1. stishovite (SiO2), (110) surface plane, 5.9 Å slab: DFT (PBEsol) ionization energy 8.14 eV; vs experimental value: SiO2 (amorphous): ionisation energy = 9.4 eV
2. Sc3Al2N5 (space group Immm), (010) surface, 4.4 Å film: r2SCAN meta-GGA ionization energy 3.92 eV